Relaxed structures from a DFT study of a C vacancy near the interface of SiO2 on 4H-SiC(1-100)

They can include metastable forms and reference structures, such as a clean host or a free molecule. Learned potentials proposed many of the starting structures, and made any amorphous part.

A periodic cell (C79H4O69Si112, charge +1, net moment 1 μB), relaxed in HSE06:
264
Lattice="12.3112 0 0 0 10.0772 0 -0.1149 0.7693 25.09" pbc="T T T"
Si 7.63 5.167 0.186
Si 4.539 5.277 0.173
C 7.772 7.071 0.204
C 1.504 7.181 0.248
C 4.619 7.19 0.16
H 3.051 10.026 0.182
Si 1.494 5.292 0.317
Si 10.759 5.143 0.351
C 10.751 7.035 0.37
Si 6.107 2.69 1.144
Si 3.04 2.784 1.123
C 9.16 4.539 1.128
C 6.084 4.575 1.058
Si 3.071 7.76 1.131
Si 6.176 7.769 1.056
Si -0.004 2.647 1.159
Si 9.195 2.695 1.229
C 0.001 4.533 1.174
C 3.049 4.677 1.188
Si 9.223 7.755 1.2
Si 12.292 7.758 1.181
C 3.056 9.628 1.206
C 12.246 9.636 1.202
C 6.178 9.653 1.171
C 9.202 9.651 1.189
Si 1.511 0.192 2.041
Si 4.605 0.202 2.026
C 1.541 2.085 2.033
C 4.562 2.101 2.011
Si 7.676 0.188 2.092
Si 10.734 0.184 2.094
C 7.644 2.084 2.073
C 10.754 2.077 2.073
Si 6.118 5.217 2.871
Si 9.188 5.21 2.903
Si 12.297 5.199 2.936
Si 3.062 5.251 2.944
C -0.014 7.099 2.943
C 3.067 7.137 2.924
C 6.159 7.115 2.86
C 9.217 7.105 2.952
Si 1.527 2.704 3.808
Si 4.582 2.709 3.797
Si 7.66 2.704 3.825
Si 10.752 2.699 3.824
C 1.526 4.594 3.832
C 4.598 4.6 3.813
C 7.653 4.593 3.797
C 10.737 4.587 3.799
Si 1.524 7.747 3.817
Si 7.674 7.735 3.808
Si 10.758 7.73 3.825
Si 4.616 7.752 3.783
C 1.511 9.633 3.824
C 4.606 9.64 3.811
C 7.679 9.622 3.852
C 10.746 9.617 3.855
Si -0.021 0.179 4.713
Si 3.058 0.184 4.695
Si 6.135 0.187 4.706
Si 9.214 0.177 4.727
C -0.02 2.076 4.703
C 3.053 2.08 4.7
C 6.124 2.081 4.694
C 9.212 2.074 4.714
Si 1.528 5.229 5.591
Si 4.601 5.229 5.584
Si 7.659 5.23 5.568
Si 10.747 5.224 5.556
C 1.519 7.121 5.608
C 4.609 7.125 5.578
C 7.679 7.118 5.592
C 10.755 7.111 5.602
C -0.031 4.586 6.446
C 9.216 4.587 6.448
Si -0.018 2.7 6.461
Si 3.052 2.704 6.464
Si 6.132 2.703 6.456
Si 9.209 2.699 6.474
C 3.057 4.597 6.494
C 6.138 4.593 6.472
Si -0.028 7.74 6.488
Si 3.067 7.745 6.478
Si 6.144 7.748 6.471
Si 9.223 7.741 6.478
C -0.025 9.63 6.498
C 3.054 9.632 6.479
C 6.141 9.634 6.482
C 9.223 9.631 6.506
C 4.596 2.079 7.323
Si 4.596 10.261 7.35
C 1.501 2.081 7.353
C 7.677 2.082 7.354
C 10.758 2.103 7.392
Si 1.515 10.261 7.369
Si 7.679 10.264 7.368
Si 10.759 10.257 7.394
Si 6.147 5.232 8.234
Si 9.225 5.235 8.187
Si 12.261 5.223 8.186
C 6.159 7.12 8.245
Si 3.051 5.231 8.271
C 3.063 7.121 8.269
C 9.237 7.109 8.272
C 12.262 7.105 8.287
Si 1.494 2.701 9.115
Si 4.599 2.705 9.072
Si 7.671 2.712 9.118
C 1.44 4.588 9.147
C 7.724 4.597 9.115
Si 4.629 7.734 9.142
C 4.602 9.618 9.116
C 7.698 9.641 9.143
Si 10.762 2.656 9.176
C 4.617 4.596 9.163
Si 1.517 7.739 9.156
Si 7.684 7.747 9.159
Si 10.739 7.743 9.201
C 1.498 9.634 9.152
C 10.762 9.641 9.179
C 3.053 2.053 9.904
C 6.119 2.074 9.947
C 9.209 2.128 10.036
Si 3.065 10.229 10.005
Si 6.134 10.266 9.988
C -0.013 2.136 10.11
Si -0.02 10.272 10.088
Si 9.226 10.284 10.051
Si 1.466 5.245 10.923
Si 7.671 5.246 10.877
C 1.517 7.131 10.929
C 4.671 7.117 10.922
C 7.689 7.143 10.936
Si 4.647 5.224 10.975
C 10.716 7.157 11.011
Si 10.689 5.274 11.219
Si 3.037 2.705 11.605
Si 6.068 2.679 11.701
C 3.024 4.595 11.727
Si 9.213 2.714 11.836
C 6.202 4.552 11.844
Si 3.117 7.701 11.768
Si -0.017 7.775 11.82
Si 6.178 7.809 11.83
C 3.077 9.572 11.784
C 6.141 9.681 11.751
C 9.226 9.718 11.833
C 9.095 4.593 11.909
Si 9.171 7.841 11.878
C -0.015 9.642 11.881
Si -0.007 2.766 11.951
C -0.023 4.657 11.983
C 4.515 2.095 12.575
C 7.595 2.124 12.636
Si 4.594 10.284 12.641
C 1.621 2.054 12.652
C 10.743 2.096 12.727
Si 1.58 10.227 12.693
Si 7.643 10.338 12.668
Si 10.766 10.302 12.801
O 8.623 4.944 13.24
O 3.29 6.928 13.214
O -0.05 7.12 13.319
Si 2.995 5.341 13.443
O 6.391 7.503 13.451
O 8.974 7.58 13.497
Si 7.084 4.434 13.551
Si 0.109 5.533 13.665
H 10.686 2.478 13.756
O 2.13 2.533 13.927
O 7.256 2.816 13.871
H 4.634 9.833 14.045
Si 3.771 2.779 14.12
O 1.591 5.27 14.223
O 1.736 9.716 14.216
O 7.608 9.728 14.175
O 4.01 4.402 14.292
Si 7.656 8.103 14.335
O 10.819 9.829 14.361
O 11.398 5.12 14.832
O 6.542 5.101 14.871
O 4.214 2.101 15.487
O 2.793 7.751 15.745
Si 1.762 9.008 15.671
O 7.654 7.83 15.921
Si 11.182 9.42 15.899
O 0.234 8.538 15.954
Si 11.339 4.695 16.397
Si 6.083 5.164 16.415
O 11.022 3.11 16.455
O 5.066 6.42 16.497
O 9.952 8.681 16.601
O 11.504 0.634 16.786
O 2.28 10.107 16.75
Si 4.191 2.842 16.931
Si 3.974 7.538 16.852
O 5.471 3.795 17.01
O 2.941 3.852 17.084
O 10.131 5.461 17.118
O 4.614 9.033 17.105
O 0.452 4.937 17.157
O 7.438 5.268 17.227
Si 8.502 8.359 17.242
Si 11.69 2.044 17.474
O 0.927 2.428 17.719
Si 3.579 10.155 17.731
Si 1.531 3.925 17.849
O 4.167 1.573 17.934
Si 8.79 5.536 18.017
O 7.776 9.645 17.961
O 3.227 7.124 18.23
O 8.657 7.145 18.336
O 11.024 2.146 18.931
O 8.858 4.37 19.154
O 3.175 9.608 19.2
O 1.817 4.327 19.382
Si 8.008 10.209 19.501
Si 3.322 8.031 19.57
O 9.577 9.789 19.634
O 7.879 1.789 19.786
O 4.803 7.783 20.152
Si 8.541 3.253 20.319
O 11.689 8.171 20.371
Si 11.269 2.174 20.532
O 2.077 7.631 20.486
O 7 9.319 20.464
Si 10.662 9.384 20.755
Si 1.205 4.342 20.876
O 0.188 3.095 21.013
O 11.518 0.657 21.05
O 9.893 2.806 21.093
O 0.4 5.745 21.06
Si 0.608 7.352 21.081
Si 6.1 8.074 21.064
O 6.923 6.683 21.244
O 7.769 4.185 21.44
O 2.432 4.141 21.951
O 9.672 8.982 21.96
Si 7.787 5.651 22.162
O 9.225 6.43 22.361
O 5.489 8.354 22.529
O 0.624 7.892 22.593
Si 9.368 7.893 23.075
O 2.941 8.973 23.134
Si 2.749 4.506 23.493
Si 4.48 8.934 23.618
O 7.305 5.473 23.717
Si 1.413 8.791 23.652
O 0.772 10.301 23.699
O 4.098 5.416 23.76
O 4.972 10.496 23.757
O 7.653 0.899 23.876
O 10.5 0.868 23.909
O 1.469 5.419 23.915
O 8.001 8.243 23.925
H 10.696 5.495 24.032
O 10.642 8.114 24.058
Si 11.99 1.036 24.572
Si 6.179 1.117 24.564
Si 9.076 1.205 24.61
O 2.868 3.263 24.573
O -0.084 2.651 24.776
O 5.967 2.724 24.761
O 9.087 2.825 24.823

A periodic cell (C79H4O69Si112), relaxed in HSE06:
264
Lattice="12.3112 0 0 0 10.0772 0 -0.1149 0.7693 25.09" pbc="T T T"
Si 7.625 5.184 0.188
Si 4.534 5.296 0.173
C 7.767 7.09 0.2
C 1.5 7.204 0.244
C 4.613 7.211 0.156
H 3.044 10.052 0.185
Si 1.49 5.314 0.315
Si 10.755 5.165 0.352
C 10.747 7.057 0.366
Si 3.034 2.806 1.134
C 6.077 4.596 1.055
C 9.155 4.561 1.122
Si 3.065 7.783 1.133
Si 6.171 7.79 1.058
Si 6.103 2.711 1.151
Si 9.191 2.717 1.233
Si 12.302 2.669 1.163
C -0.001 4.555 1.167
C 3.045 4.699 1.185
Si 9.218 7.778 1.198
Si 12.287 7.781 1.181
C 3.051 9.652 1.208
C 6.174 9.674 1.173
C 9.198 9.673 1.189
C 12.242 9.659 1.201
Si 1.505 0.216 2.049
Si 4.6 0.223 2.033
C 1.533 2.109 2.04
C 4.557 2.122 2.015
Si 7.673 0.212 2.099
Si 10.729 0.209 2.099
C 7.642 2.107 2.078
C 10.75 2.102 2.075
Si 6.112 5.238 2.872
Si 9.18 5.236 2.899
Si 12.293 5.225 2.932
Si 3.056 5.273 2.946
C 6.153 7.138 2.855
C 9.211 7.132 2.945
C 12.292 7.125 2.937
C 3.061 7.161 2.92
Si 1.515 2.731 3.823
Si 4.576 2.73 3.806
Si 7.66 2.731 3.837
Si 10.747 2.73 3.832
C 1.522 4.621 3.825
C 4.592 4.622 3.812
C 7.644 4.619 3.786
C 10.732 4.616 3.777
Si 1.518 7.773 3.818
Si 4.61 7.773 3.786
Si 7.669 7.762 3.808
Si 10.753 7.76 3.825
C 1.501 9.661 3.827
C 4.601 9.661 3.813
C 7.677 9.649 3.853
C 10.741 9.648 3.854
Si 3.05 0.205 4.702
Si 6.131 0.207 4.713
Si 9.214 0.215 4.737
Si 12.28 0.218 4.724
C 3.045 2.101 4.704
C 6.12 2.101 4.697
C 9.215 2.109 4.73
C 12.276 2.111 4.722
Si 10.74 5.252 5.536
Si 4.594 5.245 5.592
Si 1.514 5.256 5.59
Si 7.658 5.255 5.562
C 4.602 7.142 5.574
C 7.673 7.148 5.582
C 10.749 7.145 5.593
C 1.512 7.151 5.598
C 9.204 4.624 6.408
C 12.275 4.624 6.418
Si 3.039 2.72 6.474
Si 6.132 2.719 6.465
Si 9.219 2.744 6.509
Si 12.27 2.745 6.501
C 3.045 4.612 6.489
C 6.136 4.608 6.464
Si 3.059 7.759 6.479
Si 6.14 7.762 6.471
Si 9.217 7.789 6.471
Si 12.277 7.788 6.483
C 3.046 9.648 6.481
C 6.137 9.649 6.483
C 9.229 9.681 6.509
C 12.269 9.68 6.502
C 4.589 2.09 7.322
Si 10.753 0.25 7.439
C 1.49 2.098 7.362
C 7.674 2.098 7.36
Si 1.505 10.281 7.377
Si 4.591 10.272 7.352
Si 7.677 10.282 7.374
C 10.751 2.203 7.502
Si 9.365 5.299 8.139
Si 6.175 5.229 8.233
Si 12.109 5.294 8.151
C 6.153 7.117 8.237
C 9.216 7.168 8.237
Si 3.014 5.229 8.272
C 3.058 7.12 8.262
C -0.039 7.163 8.255
Si 1.46 2.702 9.132
Si 4.593 2.706 9.075
Si 7.691 2.711 9.13
C 1.361 4.593 9.128
C 7.792 4.601 9.087
Si 1.511 7.741 9.142
Si 4.624 7.724 9.135
Si 7.68 7.745 9.14
C 4.597 9.614 9.114
C 7.685 9.63 9.141
C 4.614 4.593 9.152
Si 10.734 7.747 9.171
C 1.499 9.629 9.152
C 10.758 9.64 9.193
Si 10.746 2.791 9.421
C 3.044 2.051 9.901
C 6.116 2.071 9.942
Si 3.058 10.224 9.999
Si 6.133 10.259 9.983
C 9.167 2.049 10.084
Si -0.021 10.252 10.101
Si 9.215 10.253 10.061
C 0.011 2.072 10.168
Si 1.448 5.21 10.907
Si 7.688 5.21 10.853
C 10.715 7.026 10.94
C 1.515 7.099 10.913
C 4.668 7.093 10.915
C 7.687 7.108 10.918
Si 4.646 5.199 10.964
Si 10.709 5.044 11.108
Si 3.028 2.676 11.607
Si 6.07 2.65 11.698
C 3.017 4.566 11.716
C 6.139 9.652 11.745
C 6.208 4.524 11.831
Si -0.039 7.699 11.784
Si 3.11 7.67 11.753
Si 6.181 7.778 11.814
C 3.075 9.543 11.774
C 9.23 9.644 11.836
Si 9.19 2.65 11.855
C 9.091 4.525 11.896
Si 9.186 7.756 11.85
C -0.025 9.572 11.881
Si 0.011 2.706 11.982
C -0.012 4.596 11.998
C 4.515 2.067 12.572
Si 4.592 10.254 12.632
C 1.63 2.001 12.678
C 10.739 2.041 12.741
C 7.58 2.077 12.659
Si 1.572 10.171 12.685
Si 7.646 10.288 12.665
Si 10.764 10.242 12.797
O 8.636 4.899 13.228
O 3.279 6.9 13.206
O 12.234 7.07 13.297
Si 2.982 5.312 13.428
O 6.397 7.467 13.439
Si 7.091 4.403 13.533
O 8.983 7.513 13.483
Si 0.098 5.488 13.646
H 10.675 2.41 13.774
O 7.236 2.786 13.885
O 2.145 2.467 13.956
H 4.63 9.803 14.038
Si 3.781 2.748 14.116
O 1.582 5.242 14.219
O 1.737 9.658 14.21
O 7.618 9.677 14.175
O 3.999 4.375 14.286
Si 7.673 8.051 14.315
O 10.825 9.783 14.37
O 11.399 5.092 14.838
O 6.544 5.077 14.854
O 4.242 2.084 15.488
Si 1.771 8.97 15.666
O 2.805 7.715 15.754
O 7.673 7.79 15.91
Si 11.193 9.389 15.902
O 0.246 8.507 15.975
Si 11.353 4.672 16.396
Si 6.102 5.137 16.398
O 11.032 3.087 16.463
O 5.088 6.396 16.508
O 9.965 8.656 16.621
O 2.296 10.08 16.735
O 11.513 0.608 16.793
Si 4.21 2.821 16.928
Si 3.989 7.508 16.854
O 5.487 3.777 17.018
O 2.957 3.825 17.101
O 10.159 5.442 17.138
O 4.627 9.005 17.108
O 0.468 4.909 17.158
O 7.467 5.23 17.199
Si 8.505 8.332 17.232
Si 11.701 2.019 17.476
O 0.938 2.402 17.728
Si 3.591 10.131 17.718
O 4.184 1.547 17.93
Si 1.543 3.9 17.853
Si 8.801 5.515 18.01
O 7.779 9.62 17.956
O 3.242 7.097 18.234
O 8.651 7.12 18.333
O 11.033 2.134 18.933
O 8.857 4.355 19.155
O 3.176 9.591 19.188
O 1.817 4.311 19.389
Si 8.011 10.195 19.492
Si 3.325 8.017 19.565
O 9.582 9.785 19.626
O 7.879 1.778 19.782
O 4.804 7.776 20.155
Si 8.54 3.243 20.32
O 11.689 8.164 20.368
Si 11.271 2.166 20.534
O 2.078 7.622 20.481
O 7.002 9.311 20.459
Si 10.664 9.379 20.751
Si 1.204 4.338 20.882
O 11.523 0.649 21.049
O 0.183 3.093 21.021
O 9.892 2.792 21.093
O 0.401 5.744 21.063
Si 0.61 7.352 21.084
Si 6.098 8.073 21.068
O 6.916 6.68 21.249
O 7.773 4.183 21.441
O 2.429 4.144 21.958
O 9.667 8.983 21.95
Si 7.787 5.652 22.165
O 9.223 6.437 22.355
O 5.483 8.369 22.525
O 0.628 7.909 22.587
Si 9.363 7.9 23.073
O 2.938 8.998 23.128
Si 2.746 4.521 23.5
Si 4.477 8.954 23.619
O 7.304 5.482 23.717
Si 1.41 8.812 23.652
O 0.763 10.319 23.695
O 4.096 5.432 23.757
O 4.975 10.514 23.752
O 7.65 0.92 23.877
O 10.496 0.89 23.908
O 1.468 5.442 23.91
O 7.993 8.252 23.915
H 10.692 5.521 24.031
O 10.637 8.13 24.052
Si 6.177 1.137 24.57
Si 11.985 1.057 24.576
Si 9.073 1.228 24.616
O 2.861 3.282 24.58
O -0.087 2.672 24.777
O 5.964 2.743 24.765
O 9.083 2.846 24.825

A periodic cell (C79H4O69Si112, net moment 2 μB), relaxed in HSE06:
264
Lattice="12.3112 0 0 0 10.0772 0 -0.1149 0.7693 25.09" pbc="T T T"
Si 7.625 5.164 0.192
Si 4.53 5.276 0.182
C 7.767 7.069 0.207
C 4.611 7.189 0.164
H 3.042 10.021 0.187
Si 1.485 5.289 0.326
C 1.496 7.178 0.253
Si 10.753 5.14 0.361
C 10.746 7.032 0.376
Si 6.101 2.688 1.147
Si 3.033 2.781 1.13
C 9.154 4.537 1.131
C 6.075 4.574 1.057
Si 3.062 7.756 1.143
Si 6.169 7.767 1.063
Si 12.302 2.642 1.167
Si 9.19 2.692 1.233
C -0.005 4.529 1.181
C 3.04 4.674 1.194
Si 9.218 7.752 1.208
Si 12.285 7.754 1.193
C 3.05 9.624 1.211
C 9.197 9.648 1.193
C 12.241 9.632 1.207
C 6.172 9.651 1.173
Si 4.599 0.199 2.033
C 1.536 2.08 2.035
C 4.556 2.098 2.013
Si 1.505 0.187 2.052
Si 7.67 0.187 2.098
Si 10.729 0.18 2.104
C 7.638 2.083 2.072
C 10.748 2.074 2.074
Si 6.109 5.215 2.875
Si 9.18 5.207 2.913
C 3.057 7.132 2.93
C 6.15 7.114 2.859
C 12.289 7.094 2.95
Si 3.048 5.245 2.957
Si 12.287 5.194 2.95
C 9.21 7.103 2.954
Si 1.52 2.698 3.816
Si 4.576 2.707 3.803
Si 7.656 2.706 3.828
Si 10.749 2.696 3.831
C 1.514 4.588 3.846
C 4.588 4.598 3.814
C 7.64 4.593 3.792
C 10.729 4.583 3.804
Si 1.514 7.737 3.834
Si 4.607 7.749 3.79
Si 7.666 7.735 3.812
Si 10.75 7.725 3.839
C 1.506 9.624 3.829
C 4.601 9.638 3.812
C 7.673 9.623 3.851
C 10.74 9.613 3.858
Si 3.052 0.178 4.703
Si 6.13 0.188 4.711
Si 9.209 0.184 4.732
Si 12.285 0.166 4.726
C -0.022 2.062 4.699
C 3.049 2.074 4.702
C 6.119 2.081 4.693
C 9.206 2.08 4.711
Si 1.502 5.217 5.621
Si 4.587 5.226 5.591
Si 7.65 5.229 5.57
Si 10.732 5.216 5.576
C 1.507 7.109 5.618
C 4.598 7.123 5.579
C 7.666 7.12 5.587
C 10.741 7.105 5.608
C 9.193 4.596 6.441
Si -0.027 2.688 6.463
Si 3.045 2.698 6.472
Si 6.132 2.709 6.459
Si 9.217 2.709 6.482
C 3.047 4.589 6.499
C 6.124 4.597 6.469
C 12.256 4.57 6.469
Si 3.056 7.736 6.486
Si 12.268 7.707 6.518
Si 6.136 7.75 6.473
Si 9.204 7.757 6.478
C -0.029 9.606 6.505
C 3.05 9.625 6.481
C 6.138 9.637 6.482
C 9.217 9.64 6.498
C 4.596 2.078 7.322
C 7.677 2.093 7.348
C 1.499 2.068 7.357
C 10.762 2.081 7.374
Si 1.508 10.248 7.376
Si 4.593 10.261 7.352
Si 7.679 10.277 7.367
Si 10.758 10.26 7.394
Si 6.142 5.239 8.235
Si 9.232 5.293 8.192
C 6.147 7.13 8.244
Si 12.143 5.091 8.279
Si 3.036 5.22 8.281
C 12.233 7.045 8.31
C 3.055 7.111 8.272
C 9.198 7.168 8.257
Si 1.508 2.689 9.128
Si 4.611 2.71 9.072
Si 7.702 2.738 9.11
Si 10.88 2.765 9.144
C 7.708 4.622 9.098
Si 4.62 7.735 9.139
Si 7.674 7.779 9.148
C 4.606 9.619 9.116
C 7.7 9.67 9.143
C 1.455 4.574 9.155
C 4.614 4.599 9.16
Si 1.494 7.708 9.155
Si 10.724 7.745 9.192
C 1.501 9.606 9.151
C 10.771 9.642 9.176
C 3.075 2.041 9.904
C 6.139 2.089 9.941
C 9.267 2.174 9.999
Si 3.066 10.219 10
Si 6.14 10.283 9.982
Si 9.25 10.325 10.032
C 0.033 2.082 10.127
Si -0.008 10.262 10.089
Si 1.475 5.232 10.919
Si 7.675 5.258 10.853
C 1.518 7.121 10.936
C 4.671 7.119 10.922
C 7.689 7.158 10.928
Si 4.652 5.226 10.969
C 10.712 7.17 11.011
Si 10.704 5.285 11.16
Si 3.047 2.701 11.6
Si 6.082 2.69 11.691
C 3.036 4.59 11.732
C 6.146 9.692 11.745
Si 9.234 2.726 11.8
C 6.212 4.563 11.838
Si 3.116 7.697 11.767
Si -0.02 7.769 11.82
Si 6.18 7.819 11.82
C 3.082 9.569 11.785
C 9.231 9.735 11.82
Si 0.008 2.755 11.934
C 9.108 4.602 11.87
Si 9.174 7.856 11.864
C -0.01 9.63 11.889
C -0.022 4.651 11.971
C 4.53 2.099 12.574
C 7.614 2.139 12.616
Si 4.601 10.288 12.634
C 1.633 2.053 12.654
C 10.752 2.102 12.716
Si 1.582 10.226 12.685
Si 7.654 10.355 12.653
Si 10.771 10.308 12.79
O 8.647 4.971 13.207
O 3.292 6.925 13.218
O -0.056 7.109 13.32
Si 2.998 5.337 13.439
O 6.39 7.52 13.448
Si 7.112 4.45 13.524
O 8.975 7.604 13.491
Si 0.109 5.519 13.646
H 10.691 2.489 13.742
O 2.144 2.523 13.933
O 7.295 2.836 13.856
H 4.641 9.838 14.04
Si 3.783 2.781 14.113
O 1.59 5.262 14.216
O 1.743 9.72 14.216
O 7.609 9.751 14.168
O 4.011 4.404 14.305
Si 7.657 8.126 14.32
O 10.822 9.843 14.362
O 11.406 5.113 14.831
O 6.562 5.109 14.851
O 4.226 2.102 15.483
O 2.798 7.752 15.748
Si 1.768 9.011 15.663
O 7.656 7.849 15.911
Si 11.187 9.428 15.889
O 0.24 8.545 15.956
Si 11.351 4.697 16.392
Si 6.098 5.166 16.39
O 11.028 3.114 16.464
O 5.078 6.422 16.492
O 9.959 8.689 16.604
O 2.29 10.108 16.747
O 11.51 0.635 16.792
Si 3.984 7.538 16.844
Si 4.206 2.845 16.921
O 5.485 3.801 16.999
O 2.955 3.85 17.096
O 10.151 5.466 17.126
O 4.626 9.033 17.102
O 0.464 4.935 17.158
O 7.454 5.267 17.206
Si 8.505 8.367 17.23
Si 11.697 2.045 17.476
O 0.934 2.428 17.725
Si 3.592 10.157 17.722
Si 1.541 3.924 17.85
O 4.185 1.574 17.928
Si 8.797 5.541 18.005
O 7.781 9.649 17.963
O 3.242 7.124 18.227
O 8.656 7.149 18.324
O 11.031 2.146 18.934
O 8.855 4.377 19.149
O 3.187 9.613 19.193
O 1.822 4.326 19.385
Si 8.009 10.212 19.502
Si 3.328 8.036 19.564
O 9.577 9.796 19.642
O 7.878 1.794 19.785
O 4.805 7.786 20.155
Si 8.541 3.261 20.315
O 11.692 8.179 20.371
Si 11.269 2.179 20.534
O 2.077 7.641 20.476
O 6.999 9.324 20.467
Si 10.662 9.389 20.762
Si 1.207 4.347 20.878
O 0.186 3.102 21.016
O 11.516 0.663 21.058
O 9.893 2.815 21.089
O 0.403 5.752 21.054
Si 0.611 7.36 21.08
Si 6.099 8.079 21.07
O 6.923 6.688 21.248
O 7.767 4.192 21.435
O 2.429 4.146 21.956
O 9.674 8.98 21.963
Si 7.786 5.655 22.166
O 9.226 6.431 22.358
O 5.483 8.357 22.532
O 0.628 7.894 22.591
Si 9.369 7.891 23.081
O 2.936 8.974 23.137
Si 2.742 4.508 23.502
Si 4.474 8.933 23.627
O 7.304 5.474 23.717
Si 1.408 8.79 23.662
O 0.765 10.298 23.702
O 4.089 5.419 23.763
O 4.968 10.495 23.757
O 7.649 0.897 23.879
O 10.495 0.865 23.913
O 1.459 5.419 23.919
O 7.998 8.237 23.925
H 10.692 5.497 24.04
O 10.642 8.111 24.063
Si 11.983 1.032 24.581
Si 6.175 1.116 24.571
Si 9.071 1.203 24.619
O 2.862 3.263 24.575
O -0.088 2.647 24.779
O 5.961 2.722 24.761
O 9.082 2.823 24.825
